Computed values

Within r2SCAN meta-GGA, AgCd$_2$InS$_4$ (No. 8) is found to have a formation energy of -0.67 eV per atom. Bi$_2$Ga$_4$O$_9$ (No. 55) was studied in r2SCAN meta-GGA, where its electronic permittivity by r2SCAN equals 4.30. Within r2SCAN meta-GGA, the (01-11) surface of SrAlSiH (P3m1) (remark: may be polar) is found to have a surface energy of 0.95 J/m². Li3AsO4 (Pmn21) was studied in G₀W₀@r2SCAN, where its computed band gap by G0W0 equals 8.17 eV. Within r2SCAN meta-GGA, LaPd$_5$P$_2$ (No. 71) is found to have a volume of 16.9 Å³ per atom. rock-salt SrS (No. 225) was studied in r2SCAN+rVV10, where its net magnetic moment equals 0.00 μB per atom. Within r2SCAN+rVV10, Cs4SCl2 (I41/amd) is found to have a net magnetic moment of 0.00 μB per atom. Within r2SCAN meta-GGA, a (102)-oriented surface of Cd$_4$TeSe$_3$ (No. 121) (remark: on (102), next to Cd and Se) is found to have a barrier to splitting gaseous H2 in r2SCAN of 1.332 eV, a barrier to splitting adsorbed H2 in r2SCAN of 1.38 eV, a transition-state energy for splitting H2 in r2SCAN of 1.33 eV and an energy of H2's fragments side by side in r2SCAN of 1.16 eV. Within r2SCAN meta-GGA, LaRh6GaGe3 (P-6m2) is found to have a spin polarisation of the current, negative for the minority spin of 0.00 %, a lowest plasma frequency of any direction of 2.66 eV, a highest plasma frequency of any direction of 3.48 eV, a resistivity times mean free path of 22.6 10⁻¹⁶ Ω m², a resistivity times mean free path, along the best axis of 17.3 10⁻¹⁶ Ω m² and a resistivity times mean free path, along the worst axis of 26.6 10⁻¹⁶ Ω m². A (10$\bar{1}$1)-oriented surface of Th$_5$Ge$_3$ (No. 193) was studied in r2SCAN+rVV10, where its surface energy equals 1.53 J/m². Within HSE06 hybrid DFT, TcPd<sub>8</sub>Se<sub>15</sub> (P1) is found to have a computed band gap of 0.18 eV. The (110) surface of YZr2Ga (P4/mmm) was studied in r2SCAN+rVV10, where its surface energy equals 1.61 J/m². NaCu$_2$NbS$_4$ (No. 40) was studied in HSE06 hybrid DFT, where its computed least direct gap equals 2.72 eV. H$_{i}$ in TaAl$_7$ (No. 225) was studied in r2SCAN meta-GGA, where its binding energy of one added H atom equals -0.61 eV, its volume that one added H atom takes up equals 3.7 Å³ and its change of the cell's net moment with one H atom added equals 0.00 μB. Na$_2$Sn$_2$Se$_3$ (No. 199) was studied in r2SCAN meta-GGA, where its volume equals 27.4 Å³ per atom. Within r2SCAN, against HSE06's band edges, H$_{i}$ in CsAg$_3$S$_2$ (No. 12) is found to have a defect's donor level, below the conduction-band bottom of 0.18 eV, a defect's deepest level, from the nearer band edge of 0.18 eV, a defect's acceptor level, above the valence-band top of 1.13 eV and a formation energy of interstitial H⁺ at the valence-band top of 0.40 eV. Within r2SCAN meta-GGA, a (311)-oriented surface of Ce$_2$Ni$_{21}$B$_6$ (No. 225) (treated as non-magnetic) is found to have a surface energy of 2.20 J/m². Within r2SCAN meta-GGA, VFe$_{64}$Si$_{63}$ (No. 221) is found to have a density of 6.89 g/cm³, an energy above competing phases of 8 meV/atom, a cohesive energy of 4.94 eV/atom and a states at Fermi level of 0.21 per eV per atom. Bi$_2$OSe$_2$ (No. 129) was studied in r2SCAN+rVV10, where its exfoliation energy equals 34.2 meV/Å², its depth of a free layer's highest filled level below the vacuum's equals 5.243 eV, its net moment of a free layer equals 0 μB per nm², its computed excess of a free layer's least direct gap over its band gap equals 0.03 eV and its computed excess of a free layer's band gap over the crystal's equals 0.14 eV. Within r2SCAN meta-GGA, FeAl$_6$ (No. 63) is found to have a volume of 14.6 Å³ per atom. A (010)-oriented surface of Sr$_3$Au$_2$Zn$_3$ (No. 63) was studied in r2SCAN meta-GGA, where its work function equals 2.70 eV. InGaO$_2$ (No. 166) was studied in r2SCAN meta-GGA, where its formation energy equals -1.64 eV per atom. A (010)-oriented surface of ThSnGe (No. 63) was studied in r2SCAN+rVV10, where its surface energy equals 1.55 J/m². The (211) surface of ZnGa2Ge3Te2 (C2) was studied in r2SCAN meta-GGA, where its surface energy equals 0.59 J/m². Cs$_2$CeO$_3$ (No. 36) was studied in HSE06 hybrid DFT, where its volume equals 24.1 Å³ per atom. Hf$_9$Mo$_4$S (No. 194) was studied in r2SCAN meta-GGA, where its shear modulus equals 34 GPa and its Young's modulus equals 94 GPa. Within r2SCAN+rVV10, a (100)-oriented surface of LiHf$_4$N$_5$ (No. 87) is found to have a work function of 2.05 eV. Gd$_3$GaO (No. 62) was studied in r2SCAN meta-GGA, where its formation energy equals -1.54 eV per atom. PuNbO$_4$ (No. 15) was studied in r2SCAN meta-GGA, where its lowest optical vibration at Γ equals -96 cm⁻¹. Interstitial Mg in Zn4SeS3 (R3m) was studied in r2SCAN, against HSE06's band edges, where its defect's donor level, below the conduction-band bottom equals 0.66 eV and its defect's deepest level, from the nearer band edge equals 0.66 eV. Li$_2$BaTe$_2$ (No. 139) was studied in r2SCAN meta-GGA, where its net magnetic moment equals 0.00 μB per atom. Within r2SCAN meta-GGA, Mn$_2$Ir (No. 63) is found to have a surface energy of the lowest termination of the easiest face of 2.00 J/m² and a work function of the lowest termination of the easiest face of 4.69 eV.